First-principles data

VOCl2Br (C2/m, no. 12) | r2SCAN-L (remark: doubtful) | mean electron effective mass: 2.33 m_e
calcium scandium gallium oxide (Ca4ScGa5O13) (I-4, no. 82) | PBEsol | mean electron effective mass: 0.44 m_e
Zn2Sn3SeSTe3 (Cm, no. 8) | r²SCAN | mean electron effective mass: 0.41 m_e
yttrium scandium copper telluride (YScCu2Te4) (P2/m, no. 10) | r2SCAN+D3(BJ)-ATM | mean electron effective mass: 0.32 m_e
In2Ga5P7 (R3m) | LDA | mean electron effective mass: 0.15 m_e
Ga5P2As2Sb (Imm2, no. 44) | PBEsol | mean electron effective mass: 0.04 m_e
calcium bismuth oxide (CaBi2O6) (P-31m, no. 162) | BLYP+D3(BJ) (remark: doubtful: it relaxed to a cell whose proportions differ from the given one's by over 8%) | mean electron effective mass: 0.24 m_e
Ga2Al3P3N2 (R3m) | HSE06 (remark: doubtful: the gap is so narrow that the bands may be inverted) | mean electron effective mass: 0.16 m_e
SnCd4GeO8 (C2/m, no. 12) | r2SCAN+D3(BJ) | mean electron effective mass: 0.20 m_e
sodium beryllium arsenide (NaBeAs) (P-6m2, no. 187) | mTASK | mean electron effective mass: 0.65 m_e
magnesium zinc oxide (Mg4Zn3O7) (I4/mmm, no. 139) | OFR2 | mean electron effective mass: 0.35 m_e
Al2Ag2STeSe2 (C2, no. 5) | r²SCAN | mean electron effective mass: 0.17 m_e
Rb2Pb2S3 (C2/m) | LDA | mean electron effective mass: 0.84 m_e
calcium gallium aluminum sulfide (CaGaAlS4) (Cmcm, no. 63) | HSE06 | mean electron effective mass: 0.48 m_e
Mo2O2BrCl7 (P1, no. 1) | HSE06+D3(BJ) | mean electron effective mass: 1.93 m_e
MgGeTe2 (P6_3mc, no. 186) | LDA | mean electron effective mass: 0.27 m_e